DFT (PBEsol) run on FePd8 (I4/mmm), opposite spins on successive (101) layers finished: near-Fermi-level density of states (DOS, window half-width ≈ 0.4 eV) = 1.209 states/eV per atom, largest on-site spin moment = 3.307 μB, E − E_FM (reference started ferromagnetic) = 112.9 meV per Fe atom
mBEEF run on HfPt6Ag (Amm2) finished: near-Fermi-level density of states (DOS, window half-width ≈ 0.4 eV) = 0.761 states/eV per atom
r2SCAN meta-GGA run on VPt4S3Se7 (P3m1) finished: near-Fermi-level density of states (DOS, window half-width ≈ 0.4 eV) = 0.239 states/eV per atom, spin polarization near the Fermi level = 58.52 %, largest on-site spin moment = 1.590 μB
HLE17 run on Ni4CrSe8 (F-43m) (remark: not the ground state) finished: near-Fermi-level density of states (DOS, window half-width ≈ 0.4 eV) = 0.597 states/eV per atom, spin polarization near the Fermi level = 35.10 %, largest on-site spin moment = 3.556 μB
r2SCAN+D3(BJ) run on Mo6Al7 (R-3m), uniaxial strain ∥ [0001]: +1% finished: near-Fermi-level density of states (DOS, window half-width ≈ 0.4 eV) = 0.532 states/eV per atom, E_strain = 1.502 meV/atom, uniaxial tensile stress (negative in compression) = 3.404 GPa
r2SCAN meta-GGA run on Hf8Ir4As3P (Cm) finished: near-Fermi-level density of states (DOS, window half-width ≈ 0.4 eV) = 0.507 states/eV per atom
v2-sregTM run on Co2PtNi9 (P4/mmm) finished: near-Fermi-level density of states (DOS, window half-width ≈ 0.4 eV) = 1.147 states/eV per atom, spin polarization near the Fermi level = -66.51 %, largest on-site spin moment = 1.780 μB
HSE06 hybrid DFT run on Au9Zn2Cu (Cmmm) finished: near-Fermi-level density of states (DOS, window half-width ≈ 0.4 eV) = 0.241 states/eV per atom
AM05 run on LaPdMnGe2 (I-4m2), 120° spin spiral finished: near-Fermi-level density of states (DOS, window half-width ≈ 0.4 eV) = 0.556 states/eV per atom, largest on-site spin moment = 3.399 μB
HSE06+D3(BJ) run on TiWS3Se (P3m1), lattice parameters set to NbWS3Se values finished: near-Fermi-level density of states (DOS, window half-width ≈ 0.4 eV) = 0.147 states/eV per atom
r2SCAN meta-GGA run on Ba3NbFe2S9 (P-3m1) finished: near-Fermi-level density of states (DOS, window half-width ≈ 0.4 eV) = 0.434 states/eV per atom, spin polarization near the Fermi level = -25.13 %, largest on-site spin moment = 3.507 μB
r2SCAN+rVV10 run on Mo3C (Pnma) finished: near-Fermi-level density of states (DOS, window half-width ≈ 0.4 eV) = 0.537 states/eV per atom
DFT (PBEsol) run on SrCoPdO6 (P-31m), -2% uniaxial strain along [0001] (remark: doubtful: a missing or small moment may come from starting with too little spin, or none) finished: near-Fermi-level density of states (DOS, window half-width ≈ 0.4 eV) = 0.688 states/eV per atom, spin polarization near the Fermi level = -17.99 %
PBEsol+SOC run on Cr2GaN (R3m), no spin finished: near-Fermi-level density of states (DOS, window half-width ≈ 0.4 eV) = 1.069 states/eV per atom, ΔE vs. ferromagnetic start = 2.79 meV per Cr atom
vdW-DF2 run on Rh4Pt6NiRu (P-1) finished: near-Fermi-level density of states (DOS, window half-width ≈ 0.4 eV) = 1.479 states/eV per atom, spin polarization near the Fermi level = -0.21 %, largest on-site spin moment = 0.062 μB
DFT (PBEsol) run on InSb (Cmcm) finished: near-Fermi-level density of states (DOS, window half-width ≈ 0.4 eV) = 0.379 states/eV per atom, energy difference ΔE with respect to the C2/m phase = -90.53 meV/atom